ordered Zr$_{0.5}$Ti$_{2.5}$N$_4$ [#65]
functional: OFR2
average volume per atom: 11 Å3/atom

intermetallic Nb$_2$Mo$_3$ [#166]
functional: MACE-MPA-0 (machine-learned potential)
min. optical phonon freq. at Γ (imag. as negative): 191.3 cm^-1

TaVW6 [Cmmm]
functional: PBEsol
average volume per atom: 16 Å3/atom

Co2MnGa [P4/mmm], started as P4/mmm (form 2)
functional: PBEsol+DMFT
max. long-lived d moment (PM state): 3.333 Bohr magnetons
largest instantaneous d-shell magnetic moment: 3.536 Bohr magnetons

ordered In$_{0.2}$Ga$_{0.8}$As [#8]
functional: PBEsol
enthalpy of formation: -0.3 eV/atom

intermetallic Au$_2$InBi$_3$ [#38]
functional: r²SCAN
density of states N(E) averaged over approximately E$_F$ ± 0.2 eV: 0.489 states/eV per atom

MgO (magnesium oxide) [#225]
functional: LDA+U
bulk modulus B: 176 GPa
experiment: bulk modulus 162.8 GPa (periclase, 298 K, adiabatic, Voigt-Reuss-Hill average)

WS2, sheet, +1% biaxial strain in its plane
functional: PBEsol
electron affinity (EA): 4.0 eV